{"compound": "top-layer ZrSSe (Se-Zr-S from the bottom) over bottom-layer GaSe, AbbA CbA stacking", "system": "sites lettered from the bottom, anions in capitals, strained to a common lattice", "method": "DFT (LDA)", "remark": "not checked against measurements", "valence band maximum relative to the vacuum above [eV]": -5.838, "conduction band minimum relative to the vacuum above [eV]": -5.404}
{"compound": "reaction CoCp(CO)2* → Co(CO)2* + (Cp)* on Co(0001)", "method": "r2SCAN+rVV10//rev-vdW-DF2", "remark": "the same calculation in rev-vdW-DF2 missed its lab check; its magnetic state may differ from rev-vdW-DF2's; the path may rise further; only an estimate, as no saddle converged", "activation barrier from the adsorbed reactant [eV]": 1.29, "energy of the transition state relative to the gas-phase reactant [eV]": -1.41}
{"compound": "amorphous In-Zn mixed oxide with a molar In-to-Zn ratio of 5:1", "system": "O atom (bonded to 3 In and 1 Zn; 3.31 Å from the defect) at an O vacancy holding one H (charge -1; as H on metal; the missing O was bonded to 3 In; nearest metals In at 1.7 Å, In at 2.0 Å, In at 2.3 Å, In at 2.9 Å and Zn at 3.4 Å)", "method": "DFT-r2SCAN", "remark": "not checked against measurements; a learned potential made the glass; the structure isn't a minimum in HSE06; it may ionize in a larger cell; metals trap two of the electrons, and in HSE06 such forms are almost never as stable as charge +1; without the cell's charged background, about 0.2 eV higher per unit of positive charge; with the core hole its sign may differ", "initial-state O 1s binding-energy shift (relative to its element's mean in the defect-free film) [eV]": 0.46, "initial-state O 1s binding-energy shift (relative to the same atom without the defect) [eV]": 0.01}
{"compound": "cubic rocksalt (B1) ZnO doped with yttrium on 4.17% of the cation sites, charge-balanced by vacancies on 2.08% of the cation sites", "system": "stress-free, one quasi-random Zn45Y2O48 cell", "method": "r2SCAN+rVV10", "mean Bader charge of Y [e]": 2.18, "mean Bader charge of Zn [e]": 1.33, "mean Bader charge of O [e]": -1.34}
{"compound": "the gas-phase dissociation Ni(C2H4)(CO)2 → Ni(CO)2 + C2H4", "method": "CCSD(T)//ωB97X-D3(BJ)", "remark": "not checked against measurements; some of this molecule's thresholds have a large triples correction", "bond dissociation energy at 0 K [eV]": 1.50}
{"compound": "dissociation of adsorbed NiCl2 into adsorbed NiCl and Cl on CH3-precovered Ni/Si-terminated NiSi(111) (5.2 CH3/nm²)", "system": "1.16 nm² cell", "method": "r2SCAN+rVV10//rev-vdW-DF2", "remark": "the same calculation in rev-vdW-DF2 missed its lab check on clean surfaces' barriers; the layer rearranges into a higher form than its reference, and a lower one may exist; it may split as it lands; the barrier may be too high, as the path starts above the reactants' lowest state", "activation barrier from the adsorbed reactant [eV]": 0.88}
{"compound": "GaAlSb2", "space_group": "P-4m2", "system": "Br on Sb's site, an ordered alloy", "method": "DD-RSH-CAM", "remark": "spin-orbit coupling matters here, and is left out", "transition level above valence band (+2/0) [eV]": 0.76, "transition level below conduction band (+2/0) [eV]": 0.40}
{"compound": "amorphous indium gallium zinc oxide with an atomic ratio of In:Ga:Zn = 2:1:3", "system": "In atom (with a share of the trapped electrons; neighbours O at 2.07, 2.21, 2.27 and 2.46 Å; nearest metal Zn at 2.55 Å; 1.76 Å from the defect) at an O vacancy (charge 0; the missing O was bonded to 1 In and 2 Zn; nearest metals Zn at 1.2 Å, In at 1.8 Å, Zn at 2.5 Å, Zn at 3.3 Å and Zn at 3.3 Å)", "method": "HSE06 ΔSCF on r2SCAN geometries", "remark": "not checked against measurements; a learned potential made the glass", "core-level In 3d binding-energy shift (relative to its element's mean in the defect-free film) [eV]": -0.25}
{"compound": "B-O hydrolysis step in the dissolution of borosilicate glass by liquid water (cluster model B(OH)2-OSi(OH)3)", "system": "1 further explicit water, in pure water, associative path", "method": "PBE0-D3(BJ)/SMD//B3LYP-D4", "remark": "this method missed its lab check", "Gibbs energy of the reactant complex relative to the separated reactants (25 °C) [kJ/mol]": 7.5, "Gibbs energy of the first transition state relative to the separated reactants (B-O forms, 25 °C) [kJ/mol]": 40.7, "Gibbs energy of the intermediate relative to the separated reactants (adduct, 25 °C) [kJ/mol]": 37.2, "Gibbs energy of the second transition state relative to the separated reactants (B-O breaks and 2 H transfers, 25 °C) [kJ/mol]": 77.1, "Gibbs energy of the product complex relative to the separated reactants (25 °C) [kJ/mol]": 11.4}
{"compound": "Ge", "space_group": "Fd-3m", "system": "Ag replacing Ge at a full screw dislocation, Burgers vector 1/2⟨110⟩, line along ⟨110⟩, core structure: glide set, reconstructed with a double period, one defect per 16.1 Å of line", "method": "DFT-r2SCAN", "remark": "not checked against measurements", "transition level above the bulk valence band (0/-1, at the core) [eV]": 0.12, "transition level above the bulk valence band (+1/0, in the bulk) [eV]": 0.04, "transition level above the bulk valence band (0/-1, in the bulk) [eV]": 0.13}
{"compound": "solid Ni(C14H14) (C14H14 has SMILES C(=CCc1cc[cH-]c1)Cc1cc[cH-]c1)", "system": "molecular crystal, space group P21/c, 8 formula units per primitive cell", "method": "PBE0-D4//rev-vdW-DF2", "remark": "the same calculation in rev-vdW-DF2 missed its lab check on differences between like compounds", "static sublimation energy (no vibrations) [kJ/mol]": 90.1, "sublimation enthalpy at 298 K (estimated as the static energy minus 2RT) [kJ/mol]": 85.1, "D4 dispersion part of the static sublimation energy [kJ/mol]": 98.2}
{"compound": "monoclinic ZrO2", "space_group": "P21/c", "system": "Ca on Zr's site next to Ge on Zr's site, in its lowest form at each charge", "method": "DFT-r2SCAN", "remark": "not checked against measurements", "relaxation volume (charge -2, Fermi level at the valence band top) [Å³]": 6.6, "relaxation volume (charge -2, Fermi level at the conduction band bottom) [Å³]": 6.3, "slope of the formation energy with tensile biaxial strain in the (001) plane (charge -2, Fermi level at the valence band top) [meV/%]": -19, "slope of the formation energy with tensile strain under uniaxial stress along [100] (charge -2, Fermi level at the valence band top) [meV/%]": -112}
{"compound": "clean Ir(111)", "system": "C atom (bonded to O and Co, and to Ir of the surface; one of 4 alike) of intact adsorbed dicobalt hexacarbonyl tert-butylacetylene, coverage 0.63 per nm²", "method": "r2SCAN ΔSCF on r2SCAN+rVV10 geometries", "remark": "not checked against measurements; partly dissociated, with a bond stretched by over 18%; at best metastable, as a reacted form is lower", "core-level C 1s binding-energy shift (relative to C bonded to O and Co in gaseous CCTBA, a mean over 6 such atoms, after adding the adsorbate-free surface's work function) [eV]": -2.04, "initial-state part of the C 1s shift (relative to C bonded to O and Co in gaseous CCTBA, a mean over 6 such atoms, after adding the adsorbate-free surface's work function) [eV]": 0.60, "final-state (screening) part of the C 1s shift (relative to C bonded to O and Co in gaseous CCTBA, a mean over 6 such atoms, after adding the adsorbate-free surface's work function) [eV]": -2.64}
{"compound": "substitutional Fe on an In site with added H near the amorphous HfO2/amorphous In2O3 interface", "system": "3.0 Å into the amorphous In2O3 from interface 1", "method": "TASK", "remark": "one site in one model; a metastable level in HSE06; the glass itself may hold the carrier; not checked against measurements", "transition level above valence band of amorphous In2O3 (+2/+1) [eV]": 0.74}
{"compound": "amorphous Ga-Zn oxide (Ga:Zn = 5:1)", "system": "O atom (bonded to 2 Ga and 1 Zn; 2.51 Å from the defect) at an O vacancy (charge +2; the missing O was bonded to 3 Ga; nearest metals Ga at 2.2 Å, Ga at 2.5 Å, Ga at 2.6 Å, Ga at 3.1 Å and Zn at 3.1 Å)", "method": "DFT-r2SCAN", "remark": "not checked against measurements; a learned potential made the glass; without the cell's charged background, about 0.2 eV higher per unit of positive charge; with the core hole its sign may differ", "initial-state O 1s binding-energy shift (relative to its element's mean in the defect-free film) [eV]": -0.13, "initial-state O 1s binding-energy shift (relative to the same atom without the defect) [eV]": 0.51}
{"compound": "hydroxyl-terminated monoclinic HfO2(-111) with 2.3 terminal and 2.3 bridged OH per nm²", "system": "band of the torsion of OH bonded to Hf (mixed with the motion of the slab's own bonds; one mode per cell) at the reacting site before the step O-H* + Si2Cl6 → O-Si(SiCl3)Cl2* + HCl (SiCl3 = trichlorosilyl), 1.3 nm² cell", "method": "r2SCAN+rVV10", "remark": "such values missed their lab check in r2SCAN+rVV10; less sure, as it couples to atoms that were held", "harmonic wavenumber [cm-1]": 552}
{"compound": "H3PO4-mediated Si–O bond cleavage of Si(OH)3-OH in water", "system": "2 further explicit waters, etchant at 1 mol/L, associative path", "method": "LC-ωPBE-D3(BJ)/SMD//B3LYP-D4", "remark": "this method missed its lab check", "Gibbs energy of the product complex relative to the separated reactants (25 °C) [kJ/mol]": 8.8}
{"compound": "thermal ALD of ruthenium on Ru(0001) with Ru(CO)5 as the precursor, followed by HI and then H2", "system": "doses: 10 Pa for 2 s then 100 Pa for 10 s then 100 Pa for 10 s, with 5 s purges", "method": "a mean-field microkinetic model on rev-vdW-DF2 (worse than guessing on published processes)", "remark": "this model missed its lab check; the model has no sink for the precursor's carbon, so any that stays limits growth; unlimited, CVD-like growth from an endless supply of gas", "net Ru growth per cycle (100 °C) [atoms/nm²]": 3.2}
{"compound": "α-cristobalite SiO2(101) with 4.9 single silanols per nm²", "system": "reaction O-AlEt2* + H2O2 → O-AlEt(OOH)* + C2H6 (co-reactant's ligand exchange; following O-H* + AlEt3 → O-AlEt2* + C2H6; the grafted Al is bonded to one O and one OH of the surface), 1.63 nm² cell", "method": "rev-vdW-DF2//r2SCAN+rVV10", "remark": "not checked against measurements; includes a rearrangement after desorption", "desorption energy of the gaseous product [eV]": -0.10}
{"compound": "formation of Ta(CH3O)4(HCHO) and OH from Ta(CH3O)5 and a free O atom via gas-phase abstraction", "method": "transition-state theory with Eckart tunneling on PW6B95-D3(BJ)//ωB97X-D3(BJ)", "remark": "not checked against measurements; overstated, as the saddle lies below the reactants", "log10 of the rate constant in cm³ molecule⁻¹ s⁻¹ (100 °C, high-pressure limit)": -9.2, "log10 of the rate constant in cm³ molecule⁻¹ s⁻¹ (200 °C, high-pressure limit)": -9.2, "log10 of the rate constant in cm³ molecule⁻¹ s⁻¹ (300 °C, high-pressure limit)": -9.2, "log10 of the rate constant in cm³ molecule⁻¹ s⁻¹ (400 °C, high-pressure limit)": -9.2}
{"compound": "single He atom inserted into amorphous MoN", "system": "in one cell, at the highest saddle of the easiest endless path, with nearby atoms Mo 1.89, N 1.92, N 2.14, N 2.16, Mo 2.19, Mo 2.30, Mo 2.32 Å away, without zero-point energy", "method": "DFT-r2SCAN", "remark": "not checked against measurements; an unconverged hop may be higher; the chain of hops may not join up in DFT; for H in metallic glasses such barriers are mostly above the measured ones; a learned potential made the glass", "activation energy of permeation (per atom, from He gas) [eV]": 3.78, "activation energy of diffusion [eV]": 3.06}
{"compound": "gas-phase reaction MoCp2 + SiH(OSiH3)3 → MoH(Si(OSiH3)3)Cp2", "system": "second reactant: a molecular model of a hydride; surface modeled: silica", "method": "ωB97M-V//ωB97X-D3(BJ)", "remark": "not checked against measurements", "activation enthalpy at 298 K (from separated reactants, triplet path) [kJ/mol]": 17.8}
{"compound": "AlN", "system": "N_{i}–Zr_{Al}, charge 0", "method": "DFT-r2SCAN", "Bader charge of N (mean over 2 atoms 3.8 Å from the defect's centre) [e]": -2.38, "Bader charge of Al (one atom 3.8 Å from the defect's centre) [e]": 2.40, "Bader charge of N (one atom 3.9 Å from the defect's centre) [e]": -2.40, "Bader charge of Al (one atom 5.8 Å from the defect's centre) [e]": 2.39}
{"compound": "GaN", "system": "V_{Ga}–Be_{Ga}, charge -2, spin 1, about C1 symmetry, nucleus: Be with 4 N at 1.76 to 1.82 Å, part of the defect, 1.76 Å from the atom with the most spin", "method": "DFT-HSE06", "isotropic ⁹Be hyperfine coupling a [MHz]": 2.26, "axial ⁹Be hyperfine coupling b (A∥ = a + 2b) [MHz]": -0.59, "quadrupole coupling eQVzz/h of ⁹Be [MHz]": 0.17, "net spin on the atom (in its Voronoi cell) [electrons]": -0.005, "net s spin on the atom (in its PAW sphere) [electrons]": -0.003, "net p spin on the atom (in its PAW sphere) [electrons]": -0.007}